DFT-r2SCAN predicts that tetragonal Ti$_2$Ni$_9$Sn (P4/mmm) has a plasma energy ħω_p of 1.96 eV, a √⟨v_F²⟩ of 3.44 ×10⁵ m/s, a product of resistivity and mean free path of 47.7 ×10⁻¹⁶ Ω m², a smallest principal plasma frequency of 1.33 eV, a largest principal plasma frequency of 2.21 eV and a resistivity × MFP along the best axis of 37.5 ×10⁻¹⁶ Ω m².